Calculated properties

With r²SCAN, we obtain for O_i in a-In-Zn-O (In:Zn = 2:1) (at a site where it rests at charge 0 as a peroxide ion, with O bonded to In at 2.22 Å, In at 2.25 Å, and O bonded to In at 2.22 Å, In at 2.31 Å, Zn at 2.40 Å, Fermi level at the conduction band minimum, against ½O2) (remark: a learned potential made the glass; not checked against measurements, and a related check on crystals missed; a single hole may be bound too weakly; one site in one model) a formation energy in charge state -1 of 0.33 eV.
Calculations on Cl_O in a-In2O3 (site: O, original bonds: In 2.12/2.15/2.17/2.47 Å, Fermi level: CBM, reference states: ½Cl2 and ½O2) with HSE06 (remark: a learned potential made the glass; not checked against measurements; one site in one model) yield a formation energy in charge state +1 of 1.03 eV.
With HSE06 (relaxed in HSE06), we obtain for one added water molecule (whole or as two hydroxyls) in amorphous In-Ga oxide (In:Ga = 1:2) (at a site beside a void where it rests at charge 0 as two hydroxyls, with O bonded to Ga at 1.92 Å, Ga at 2.12 Å, In at 2.48 Å, and O bonded to Ga at 1.98 Å, Ga at 1.98 Å, Fermi level at the conduction band minimum, against water vapour) (remark: a learned potential made the glass; not checked against measurements, and a related check on crystals missed; without dispersion; one site in one model) a formation energy in charge state 0 of -0.92 eV.
Calculations on CHCHCHC adsorbed on Si-terminated C54-TiSi2(111) with RPBE//rev-vdW-DF2 (remark: the same calculation in rev-vdW-DF2 missed its lab check; the surface itself rearranges) yield a formation energy relative to CH4(g) and H2(g) of 5.98 eV.
With HSE06, we obtain for F on O's site in amorphous In-Ga-Zn oxide (In:Ga:Zn = 4:2:3) (at an O site originally bonded to Zn at 2.08 Å, In at 2.11 Å, In at 2.18 Å, In at 2.21 Å, Fermi level at the conduction band minimum, against ½F2 and ½O2) (remark: a learned potential made the glass; not checked against measurements; one site in one model) a formation energy in charge state +1 of -1.12 eV and a formation energy in charge state -1 of 0.78 eV.
With RPBE//rev-vdW-DF2, we obtain for Rh(CH2CHCHCH2) adsorbed on Rh(111) (remark: the same calculation in rev-vdW-DF2 missed its lab check) a ΔE_f (vs. Rh(s), CH4(g), H2(g)) of 5.16 eV.
Calculations on surface-bound CHCCHCHCHC on IrSi (011) in the b < a < c axis setting, Si-terminated with rev-vdW-DF2 (remark: this method missed its lab check) yield a formation energy relative to CH4(g) and H2(g) of 7.74 eV.
With optB88-vdW//rev-vdW-DF2, we obtain for TaNCl3 adsorbed on N-terminated ε-TaN(10-11) (remark: the same calculation in rev-vdW-DF2 missed its lab check) an energy of formation from Ta(s), HCl(g), NH3(g) and H2(g) of -7.64 eV.